Calculations on the reaction SiH3CH3(g) → SiH2CH3* + H* (dissociative adsorption) at facing atoms of two dimer rows (bare Si and bare Si) on 2×1-reconstructed clean Si(001) (slab model with a 2.36 nm² lateral cell) with r2SCAN+rVV10 (remark: a state with two lone dangling bonds may have a lower, spin-polarized form) yield a length of the newly formed Si-Si bond in the product of 2.34 Å and a length of the newly formed H-Si bond in the product of 1.49 Å.